Compound, Case, Functional, Remark, Result
the aqueous cleavage of the Si-O bond of Si(CH3)(OH)2-OSiH3 (a cluster model of a low-k organosilicate) by HF, "3 further explicit waters, etchant at 1 mol/L, associative path", LC-ωPBE-D3(BJ)/SMD//B3LYP-D4, this method missed its lab check, "Gibbs free energy of the reactant complex relative to the separated reactants at 25 °C 16.5 kJ/mol; relative Gibbs energy of TS1 (Si-F bond forming and H transfer, 25 °C, separated reactants taken as zero) 76.1 kJ/mol; Gibbs free energy at 25 °C of adduct intermediate Int1 referenced to the infinitely separated reactants 66.2 kJ/mol; relative Gibbs energy of the adduct INT2 (25 °C, separated reactants as zero) 49.1 kJ/mol; Gibbs free energy change from the separated reactants to the product complex at 25 °C 13.2 kJ/mol"
Ge-Ge bond-breaking step in germanium etching by aqueous F⁻ (cluster model GeH2(OH)-GeH3), "1 M etchant, 3 more waters treated explicitly, associative channel", r²SCAN-D4/SMD//B3LYP-D4, this method missed its lab check, "Gibbs free energy of the reactant complex relative to the separated reactants at 25 °C 24.5 kJ/mol; Gibbs free energy at 25 °C of adduct intermediate Int1 referenced to the infinitely separated reactants 45.1 kJ/mol; free energy of the Ge–Ge cleavage transition state TS2 at 25 °C relative to the reactants at infinite separation 109.5 kJ/mol; Gibbs energy of the 2nd intermediate with respect to the infinitely separated reactants at 25 °C (bond ruptured, new group attached to the centre) 104.4 kJ/mol; free energy of the third intermediate, with the bond cleaved and a new group attached to the centre, with respect to the isolated reactants at 25 °C 107.9 kJ/mol; ΔG(TS4) vs. separated reactants (H transfer, 25 °C) 110.2 kJ/mol"
"low-k OSG Si-O scission by 2 HF (aqueous, cluster model Si(CH3)3-OSiH3)", "adduct-free direct pathway, 1 M etchant as a preformed complex, 3 added explicit waters", LC-ωPBE-D3(BJ)/SMD//B3LYP-D4, this method missed its lab check, "Gibbs free energy of the reactant complex relative to the separated reactants at 25 °C 26.4 kJ/mol; relative Gibbs energy of the TS at 25 °C (Si-F formation, Si-O cleavage and 5 H transfers, separated reactants = 0) 91.9 kJ/mol; Gibbs free energy change from the separated reactants to the product complex at 25 °C 21.0 kJ/mol"
aqueous cleavage of the Si-O bond of SiH2(SiH3)-OH (a cluster model of silicon) by HF2⁻, "1 M etchant, 3 more waters treated explicitly, associative channel", DLPNO-CCSD(T)/CBS//B3LYP-D4 plus ωB97M-V/SMD solvation, this method missed its lab check, "Gibbs free energy of the reactant complex relative to the separated reactants at 25 °C 20.8 kJ/mol; Gibbs free energy of the first transition state (Si-F bond formation) relative to the separated reactants at 25 °C 62.0 kJ/mol; ΔG(INT) vs. separated reactants (adduct, 25 °C) 36.1 kJ/mol; ΔG(TS2, Si–O cleavage + 2 H transfers) vs. separated reactants at 25 °C 53.5 kJ/mol; Gibbs free energy change from the separated reactants to the product complex at 25 °C -3.6 kJ/mol"
the aqueous cleavage of the Sn-O bond of Sn(OH)3-OSn(OH)3 (a cluster model of SnO2) by F⁻, "3 further explicit waters, etchant at 1 mol/L, a path on which the metal first binds the new group", r²SCAN-D4/SMD//B3LYP-D4, "this method missed its lab check; includes the metal's uptake of water; the metal may hold too few waters; forms with a further bridge, which can be much lower, were left out", "Gibbs free energy of the reactant complex relative to the separated reactants at 25 °C -81.6 kJ/mol; Gibbs free energy of the first transition state (Sn-F bond formation and 2 H transfers) relative to the separated reactants at 25 °C -41.5 kJ/mol; ΔG(separated reactants → intermediate) at 25 °C, with the bond still intact and a new ligand other than water on the metal -65.5 kJ/mol; Gibbs energy at 25 °C of the second transition state, where the tin–oxygen bond breaks, referenced to infinitely separated reactants -59.2 kJ/mol; Gibbs free energy change from the separated reactants to the product complex at 25 °C -89.6 kJ/mol"
aqueous cleavage of the Si-Si bond of SiH(OH)-SiH2 in the ring SiH(OH)(SiH2)4 (a cluster model of amorphous silicon) by HF2⁻, "1 M etchant, 3 more waters treated explicitly, associative channel", ωB97M-V/C-PCM//B3LYP-D4, this method missed its lab check, "Gibbs free energy of the reactant complex relative to the separated reactants at 25 °C 25.2 kJ/mol; Gibbs free energy of the first transition state (Si-F bond formation) relative to the separated reactants at 25 °C 44.7 kJ/mol; Gibbs free energy at 25 °C of adduct intermediate Int1 referenced to the infinitely separated reactants 24.5 kJ/mol; free energy of the Si–Si cleavage transition state TS2 at 25 °C relative to the reactants at infinite separation 47.4 kJ/mol; Gibbs energy of the 2nd intermediate with respect to the infinitely separated reactants at 25 °C (bond ruptured, new group attached to the centre) 27.4 kJ/mol; Gibbs free energy of TS3 (2 H transfers) relative to the separated reactants at 25 °C 41.5 kJ/mol"
the aqueous cleavage of the Ge-H bond of Ge(GeH3)2(SiH3)-H (a cluster model of SiGe) by F⁻, "3 further explicit waters, etchant at 1 mol/L, direct path with no adduct", PBE0-D3(BJ)/SMD//B3LYP-D4, this method missed its lab check, Gibbs free energy of the reactant complex relative to the separated reactants at 25 °C 33.0 kJ/mol; ΔG(separated reactants → TS) at 25 °C for Ge–H rupture accompanied by Ge–F formation and H transfer 168.0 kJ/mol; Gibbs free energy change from the separated reactants to the product complex at 25 °C 83.1 kJ/mol
Si–O bond-breaking reaction of Si(OSiH3)3-OH (SiO2 cluster model) in water with NH2OH as the O-nucleophile, "1 M etchant, 3 more waters treated explicitly, associative channel", PBE0-D3(BJ)/SMD//B3LYP-D4, this method missed its lab check, "Gibbs free energy of the reactant complex relative to the separated reactants at 25 °C 18.1 kJ/mol; Gibbs free energy of the first transition state (Si-O bond formation) relative to the separated reactants at 25 °C 52.3 kJ/mol; Gibbs free energy at 25 °C of adduct intermediate Int1 referenced to the infinitely separated reactants 34.0 kJ/mol; relative Gibbs energy of the adduct INT2 (25 °C, separated reactants as zero) 74.3 kJ/mol; Gibbs free energy of TS3 (Si-O bond cleavage) relative to the separated reactants at 25 °C 82.5 kJ/mol; Gibbs free energy change from the separated reactants to the product complex at 25 °C 39.8 kJ/mol"
HF2⁻-induced splitting of the Si–N bond of the water-solvated silicon nitride cluster Si(NH2)2F-NHSiH3, "1 further explicit water, etchant at 1 mol/L, associative path", ωB97M-V/C-PCM//B3LYP-D4, "this method missed its lab check; with so few waters the separated reactants lie too high, so the etchant seems too reactive", "Gibbs free energy of the reactant complex relative to the separated reactants at 25 °C 27.6 kJ/mol; relative Gibbs energy of TS1 (Si-F bond forming and H transfer, 25 °C, separated reactants taken as zero) 44.8 kJ/mol; Gibbs free energy at 25 °C of adduct intermediate Int1 referenced to the infinitely separated reactants 17.0 kJ/mol; relative Gibbs energy of the adduct INT2 (25 °C, separated reactants as zero) -6.8 kJ/mol; free-energy change at 25 °C on going from the isolated reactants to the third transition state (formation of the Si-F bond) 34.5 kJ/mol; relative Gibbs energy of intermediate 3 (adduct, 25 °C, separated reactants = 0) -13.1 kJ/mol"
the aqueous cleavage of the Si-N bond of Si(OH)3-N(SiH3)2 (a cluster model of silicon nitride) by water (helped by F⁻), "3 further explicit waters, etchant at 1 mol/L, direct path with no adduct", ωB97M-V/C-PCM//B3LYP-D4, this method missed its lab check, "Gibbs free energy of the reactant complex relative to the separated reactants at 25 °C -1.9 kJ/mol; Gibbs energy of activation Δ‡G at 25 °C referenced to the separated reactants (Si–O bond making, Si–N bond breaking, hydrogen transfer) 92.3 kJ/mol; Gibbs free energy change from the separated reactants to the product complex at 25 °C -18.6 kJ/mol"
Ge-Ge bond cleavage in GeH(GeH3)(OH)-GeH3 (a cluster model of germanium) by OH⁻ in aqueous solution, "1 M etchant, 3 more waters treated explicitly, associative channel", r²SCAN-D4/SMD//B3LYP-D4, this method missed its lab check, "Gibbs free energy of the reactant complex relative to the separated reactants at 25 °C 8.1 kJ/mol; relative Gibbs energy of TS1 (Ge-O bond forming and H transfer, 25 °C, separated reactants taken as zero) 34.9 kJ/mol; Gibbs free energy at 25 °C of adduct intermediate Int1 referenced to the infinitely separated reactants 31.7 kJ/mol; free energy of the Ge–Ge cleavage transition state TS2 at 25 °C relative to the reactants at infinite separation 67.8 kJ/mol; Gibbs energy of the 2nd intermediate with respect to the infinitely separated reactants at 25 °C (bond ruptured, new group attached to the centre) 54.1 kJ/mol; ΔG‡ for H transfer via TS3 measured from the separated reactants at 25 °C 62.8 kJ/mol"
attack of HF(aq) that breaks the Si–N bond of Si(NHSiH3)F2-NHSiH3 (a cluster representing silicon nitride), "1 M etchant, 3 more waters treated explicitly, associative channel", ωB97M-V/C-PCM//B3LYP-D4, this method missed its lab check, "Gibbs free energy of the reactant complex relative to the separated reactants at 25 °C 35.7 kJ/mol; Gibbs free energy of the first transition state (Si-F bond formation and 2 H transfers) relative to the separated reactants at 25 °C 48.0 kJ/mol; Gibbs free energy at 25 °C of adduct intermediate Int1 referenced to the infinitely separated reactants 29.1 kJ/mol; relative Gibbs energy of the adduct INT2 (25 °C, separated reactants as zero) -11.5 kJ/mol; Gibbs free energy change from the separated reactants to the product complex at 25 °C -39.4 kJ/mol"
aqueous cleavage of the Si-O bond of Si(CH2NH2)(OH)2-OSiH3 (a cluster model of a low-k film or a silane's monolayer) by HF2⁻, "1 M etchant, 3 more waters treated explicitly, associative channel", r²SCAN-D4/SMD//B3LYP-D4, this method missed its lab check, "Gibbs free energy of the reactant complex relative to the separated reactants at 25 °C -49.0 kJ/mol; Gibbs free energy of the first transition state (Si-F bond formation) relative to the separated reactants at 25 °C -25.4 kJ/mol; ΔG(INT) vs. separated reactants (adduct, 25 °C) -43.6 kJ/mol; Gibbs energy at 25 °C of the second transition state, where the silicon–oxygen bond breaks, referenced to infinitely separated reactants -3.5 kJ/mol; Gibbs free energy change from the separated reactants to the product complex at 25 °C -36.7 kJ/mol"
Si–O scission by HF(aq) + H3O⁺(aq) in the Si(OH)3-OGe(OH)3 cluster representing the oxide of SiGe, "associative mechanism, 3 additional explicit waters, preformed etchant complex at 1 mol/L", ωB97M-V/SMD//B3LYP-D4, this method missed its lab check, "Gibbs free energy of the reactant complex relative to the separated reactants at 25 °C 15.0 kJ/mol; relative Gibbs energy of TS1 (Si-F bond forming and H transfer, 25 °C, separated reactants taken as zero) 56.8 kJ/mol; Gibbs free energy at 25 °C of adduct intermediate Int1 referenced to the infinitely separated reactants 26.9 kJ/mol; relative Gibbs energy of the adduct INT2 (25 °C, separated reactants as zero) 15.7 kJ/mol; Gibbs free energy of TS3 (Si-O bond cleavage) relative to the separated reactants at 25 °C 27.4 kJ/mol; Gibbs free energy change from the separated reactants to the product complex at 25 °C 3.2 kJ/mol"
scission by HF(aq) with CH3COOH(aq) of the Si–N bond in the Si(NH2)2(OH)-NHSiH3 cluster model of SiN_x, "associative mechanism, 3 additional explicit waters, preformed etchant complex at 1 mol/L", r²SCAN-D4/SMD//B3LYP-D4, this method missed its lab check, "Gibbs free energy of the reactant complex relative to the separated reactants at 25 °C -25.5 kJ/mol; Gibbs free energy of the first transition state (Si-F bond formation) relative to the separated reactants at 25 °C -4.6 kJ/mol; Gibbs free energy at 25 °C of adduct intermediate Int1 referenced to the infinitely separated reactants -55.4 kJ/mol; relative Gibbs energy of the adduct INT2 (25 °C, separated reactants as zero) -74.4 kJ/mol; free-energy change at 25 °C on going from the isolated reactants to the third transition state (formation of the Si-O bond) -42.7 kJ/mol; relative Gibbs energy of intermediate 3 (adduct, 25 °C, separated reactants = 0) -65.1 kJ/mol"
aqueous cleavage of the Ge-Ge bond of GeH2(GeH3)-GeH3 (a cluster model of germanium) by HF with H3O⁺, "adduct-free direct pathway, 1 M etchant as a preformed complex, 3 added explicit waters", ωB97M-V/C-PCM//B3LYP-D4, this method missed its lab check, Gibbs free energy of the reactant complex relative to the separated reactants at 25 °C 62.2 kJ/mol; free-energy barrier from the separated reactants for Ge–F bond formation and Ge–Ge bond cleavage with 3 hydrogen transfers at 25 °C 205.2 kJ/mol; Gibbs free energy change from the separated reactants to the product complex at 25 °C 39.3 kJ/mol